HSE06 predicts that H on O's site in Dy2O3 (space group Ia-3) (remark: further charges may be stable; 4f levels left out) has a transition level above valence band (+1/-1) of 4.90 eV and a transition level below conduction band (+1/-1) of 0.59 eV.

r2SCAN with HSE06 band edges predicts that V on Be's site in Be2Si2AsP3 (space group C2) (remark: further charges may be stable) has a transition level above valence band (+1/0) of 1.21 eV and a transition level below conduction band (+1/0) of 0.47 eV.

HSE06 predicts that a Sc interstitial in scandium indium sulfide Sc3InS6 (space group R3) (remark: further charges may be stable) has a transition level above valence band (+3/+2) of 1.63 eV, a transition level below conduction band (+3/+2) of 0.77 eV, a transition level above valence band (+2/+1) of 1.78 eV and a transition level below conduction band (+2/+1) of 0.63 eV.

r2SCAN with HSE06 band edges gives Ba vacancy in Ba3SiO5 (space group I4/mcm) (site 8h at 0.18 0.68 0) (remark: further charges may be stable) a transition level above valence band (-1/-2) of 1.20 eV and a transition level below conduction band (-1/-2) of 3.82 eV.

HSE06 predicts that interstitial H in 2H delafossite AgCoO2 has a transition level above valence band (+1/0) of 2.54 eV and a transition level below conduction band (+1/0) of 0.22 eV.

r2SCAN+rVV10 with HSE06 band edges gives a missing Te atom in Ga2TeSe2 (space group I41md) (remark: further charges may be stable) a transition level above valence band (+2/0) of 0.12 eV, a transition level below conduction band (+2/0) of 2.41 eV, a transition level above valence band (0/-1) of 1.45 eV, a transition level below conduction band (0/-1) of 1.07 eV, a transition level above valence band (-1/-2) of 1.78 eV and a transition level below conduction band (-1/-2) of 0.75 eV.

HSE06 predicts that Si on the Be site in Be2SnSiAs4 (space group I-4) (at (0, 0, 0), Wyckoff 2a) (remark: further charges may be stable) has a transition level above valence band (+2/+1) of 1.19 eV, a transition level below conduction band (+2/+1) of 0.12 eV, a transition level above valence band (+1/0) of 1.29 eV and a transition level below conduction band (+1/0) of 0.03 eV.

HSE06 predicts that V on Mg's site in Mg2NbN3 (space group C2/c) has a transition level above valence band (+3/+2) of 0.50 eV, a transition level below conduction band (+3/+2) of 1.80 eV, a transition level above valence band (+2/+1) of 1.16 eV and a transition level below conduction band (+2/+1) of 1.14 eV.

HSE06 gives a Pb atom occupying a Bi lattice site in rhombohedral perovskite BiAlO3 a transition level above valence band (+1/-1) of 1.08 eV and a transition level below conduction band (+1/-1) of 3.06 eV.

r2SCAN+rVV10 with HSE06 band edges predicts that a Mg atom occupying a Pr lattice site in PrErH2Cl4 (space group P-6m2) (remark: further charges may be stable; 4f levels left out) has a transition level above valence band (+1/-1) of 1.96 eV and a transition level below conduction band (+1/-1) of 3.03 eV.

HSE06 predicts that a Si atom occupying an Al lattice site in CuAu-ordered Ga0.5Al0.5N has a transition level above valence band (+1/0) of 4.12 eV and a transition level below conduction band (+1/0) of 0.05 eV.

r²SCAN gives a complex of a Mg atom occupying a Cu lattice site and a Cl atom occupying an O lattice site in cuprite Cu2O (remark: Cl_O–Mg_Cu(0) can rearrange into a lower defect; Cl_O–Mg_Cu can rearrange into a lower defect) a transition level above valence band (+1/0) of -0.07 eV and a transition level above valence band (0/-1) of 0.95 eV.

r2SCAN with HSE06 band edges gives Ni on Ga's site in RbGaCr2O8 (space group C2/m) a transition level above valence band (+1/0) of 1.14 eV, a transition level below conduction band (+1/0) of 2.62 eV, a transition level above valence band (0/-1) of 1.75 eV and a transition level below conduction band (0/-1) of 2.01 eV.

HSE06 gives a Be atom occupying a B lattice site in h-BN a transition level above valence band (0/-1) of 0.69 eV and a transition level below conduction band (0/-1) of 4.87 eV. Measurements on BN (cubic, F-43m) find a defect level above the valence band of 0.23 eV (for Be, acceptor, activation energy). Measurements on BN (zinc blende, F-43m) find a defect level above the valence band of 0.3 eV (for Be, acceptor, activation energy, electrical measurements).

r2SCAN with HSE06 band edges gives Si on As's site in cristobalite-type BAsO4 (space group I-4) (remark: further charges may be stable) a transition level above valence band (0/-1) of 2.40 eV and a transition level below conduction band (0/-1) of 4.47 eV.

r2SCAN+rVV10 with HSE06 band edges gives a missing H atom in C16H12K2O6 (space group P21/c) (at (0.19, 0.71, 0.24) on a 4e lattice site) a transition level above valence band (+1/0) of 2.07 eV, a transition level below conduction band (+1/0) of 2.63 eV, a transition level above valence band (0/-1) of 3.33 eV and a transition level below conduction band (0/-1) of 1.37 eV.